[hybrid DFT (HSE06)] tetragonal barium magnesium disilicate: formation energy = -3.08 eV/atom
[r2SCANh] Sc2Te3 (scandium(III) telluride) [R-3m]: formation energy = -1.44 eV/atom
[r2SCAN+rVV10] Li12Ag12Cu10Se3I32 [P2]: formation energy = -0.55 eV/atom
[hybrid DFT (HSE06)] β-yttrium disilicate [C2/m]: formation energy = -3.38 eV/atom